[HSE06] BaCaZn (P4/nmm): theoretical band-gap energy = 0.00 eV
[HSE06] CaFe2Al3 (P4/mmm): formation energy from the elements = -0.15 eV atom⁻¹
[PBEsol] LaZnGe (Imma): bulk modulus = 74 GPa
[LDA] VGaF6 (R-3), +2.25% biaxial strain in the (0001) plane, other dimensions held (remark: doubtful: it relaxed to a cell whose proportions differ from the given one's by over 8%): total magnetic moment per atom = 0.25 μ_B/atom
[BEEF-vdW] HfSn2Te6 (P-3m1), -1% biaxial strain parallel to (0001): D(E) averaged from about 0.2 eV below to about 0.2 eV above EF = 0.360 states/eV per atom, total energy per atom referenced to zero strain = 1.749 meV per atom, average in-plane stress (tensile positive) = -0.735 GPa
[HSE06] AgCuGa2S2Te2 (C2): average distance from S to its 4 nearest neighbors = 2.418 Å
[HSE06] iron(III) tantalate (FeTaO4) (I-4m2): maximum distance from Ta to its first-shell neighbors = 1.983 Å
[PBEsol] Ag2SCl6 (C2/m): hole effective mass mh* harmonically averaged over directions = 1.784 m0
[HSE06] Mg2NbIn (P4/mmm): theoretical band-gap energy = 0.00 eV
[PBEsol+D3(BJ)] LiICl2 (P63/mmc): electron effective mass m* = 0.48 m0
[SevenNet-l3i5+D3(BJ) (machine-learned potential)] CdHgSeTe (R3m) (remark: without LO-TO splitting): maximum zone-center phonon frequency (no LO-TO splitting) = 168 1/cm
[HSE06] SrZrSO6 (P312), under +3.6% shear between [11-20] and [0001]: theoretical smallest direct gap = 4.001 eV
[MS1] γ-TiAl (P4/mmm): average volume per atom = 16.2 Å^3/atom
[MACE-MPA-0 (machine-learned potential)] SrMnSnSb (Cmcm) (remark: doubtful: it relaxed to a cell whose proportions differ from the given one's by over 8%): G_Hill = 16.63 GPa, E_Hill = 44.53 GPa, largest normal-mode wavenumber at the simulation cell's Brillouin-zone center = 224.0 1/cm, Hill-averaged Poisson ratio = 0.339, polycrystalline longitudinal sound velocity = 3.428 km s⁻¹, shear sound speed (polycrystalline) = 1.692 km s⁻¹
[SevenNet-0 (machine-learned potential)] CsPdBr3 (C2/m) (remark: doubtful: it relaxed to a cell whose proportions differ from the given one's by over 8%; without LO-TO splitting): maximum zone-center phonon frequency (no LO-TO splitting) = 235 1/cm
[r2SCAN] Ni2AgIn (P4/mmm) (remark: doubtful): ⟨vF⟩ = 4.609 10⁵ m/s